Computed values

With mBJ, we obtain for GaScY<sub>2</sub>O<sub>6</sub> (space group R-3, No. 148) (remark: doubtful) a hole effective mass (harmonic mean over directions) of 1.786 m0. With DFT-LDA, we obtain for calcium bromide chloride (CaBrCl) (space group Cmmm, No. 65) a hole effective mass (harmonic mean over directions) of 1.784 m0. With MGGAC, we obtain for Al<sub>2</sub>Se<sub>3</sub>S<sub>2</sub> (space group Cm, No. 8) (under uniaxial strain of +2% in the [010] direction) a hole effective mass (harmonic mean over directions) of 1.322 m0. With rev-vdW-DF2, we obtain for bromine azide (N<sub>3</sub>Br) (space group Cmc2<sub>1</sub>, No. 36) (under 4 GPa pressure) a hole effective mass (harmonic mean over directions) of 3.669 m0. With DFT (PBEsol), we obtain for AlLaP<sub>2</sub>O<sub>6</sub> (space group R-3m, No. 166) (cell parameters taken from LaAlB<sub>2</sub>O<sub>6</sub>) (remark: doubtful) a hole effective mass (harmonic mean over directions) of 1.831 m0. With DFT (PBEsol), we obtain for Al<sub>2</sub>Ga<sub>2</sub>PSb<sub>3</sub> (space group C2, No. 5) a hole effective mass (harmonic mean over directions) of 0.149 m0, a G<sub>H</sub> of 33.53 GPa, a VRH Young's modulus of 84.68 GPa, a ν<sub>H</sub> of 0.263 and a calculated Vickers hardness (empirical relation) of 5.063 GPa. Calculations on Li3N (space group P6/mmm) (-1.2% biaxial strain in the (0001) plane) with TASK yield a hole effective mass (harmonic mean over directions) of 1.631 m0. With DFT (PBEsol), we obtain for Al4As3Sb (space group R3m) a hole effective mass (harmonic mean over directions) of 0.250 m0.